First-principles data

Formula & Method & Remark & Ideal work of separation (W_sep) [J/m^2] \\
\hline
fcc Ag (110)/orthorhombic La2TiO5 (001) interface, coincidence cell 2 & r²SCAN+rVV10 & this method failed a lab check: work of separation & 0.965 \\